Computed values

| Formula | Space group | Case | Theory | Remark | Result |
|---|---|---|---|---|---|
| 4H-SiC | P63mc | S on C's site next to vanadium (V, which isn't a vacancy) on Si's site, in its lowest form at each charge | DFT-r2SCAN | not checked against measurements | (1+/0) level relative to the valence band maximum 2.45 eV; rate of change with pressure of ET − EV for the (+1/0) level 7 meV/GPa; pressure dependence of the (+1/0) level depth below EC, d(EC − ET)/dP -4 meV/GPa |
| amorphous Ga-Zn oxide (Ga:Zn = 1:2) | - | Ga atom (bonded to 4 O; 3.29 Å from the defect) at interstitial H (charge +1; as a hydroxyl; nearest metals Zn at 2.3 Å, Zn at 2.4 Å, Ga at 2.6 Å, Zn at 2.7 Å and Zn at 3.1 Å) | HSE06 on r2SCAN geometries | such values missed their lab check; a learned potential made the glass; includes a lasting rearrangement of the glass | gallium-71 quadrupolar coupling C_Q 25.8 MHz |
| bare monoclinic HfO2(001) | - | Si atom (bonded to 3 H and N; one of 2 alike) of intact adsorbed trisilylamine, coverage 0.95 per nm² | HSE06 ΔSCF on r2SCAN+rVV10 geometries | its lab check passed, but had no case like this; the surface is metastable, as it has a lower form; at best metastable, as a reacted form is lower; a bond of the surface opens | Si 2p3/2 BE (vs. E_vac of the adsorbate-free surface, one-point calibration to experiment) 106.63 eV |
| t-Hf0.5Zr0.5O2:Sr (P42/nmc) with 6.25% Sr on the cation sublattice and 3.12% charge-compensating V_O on the O sublattice | - | clamped to the polar phase's (111) plane at 0% biaxial strain, in its own lowest orientation, one quasi-random Hf15Zr15Sr2O62 cell | DFT-PBEsol | the same calculation in r2SCAN+rVV10 missed its lab check; the tetragonal cell is distorted, and is tetragonal only on average | film energy relative to the polar orthorhombic phase (Pca2_1) film -17.9 meV per formula unit |